Calculated properties

Formula, System, Theory, Remark, Fermi-referenced Ir 4f7/2 XPS binding energy calibrated to a single measured peak [eV], XPS chemical shift of Ir 4f7/2 from the substrate component [eV]
"O-covered Ir(111) (0.25 ML, fcc sites, 2×2)", "surface Ir atom (bonded to 9 Ir, and to N of the adsorbate; 1.2 Å below the adsorbate-free surface's top heavy atom) beside intact adsorbed N2O, coverage 0.98 × 10¹⁴ cm⁻²", RPBE ΔSCF on r²SCAN+rVV10 geometries, "at best metastable, as a reacted form is lower", 60.64, -0.16